| compound | symmetry | method | ΔHf [eV per atom] |
|---|---|---|---|
| Ag2BeGeO4 | Pc, no. 7 | r²SCAN | -1.47 |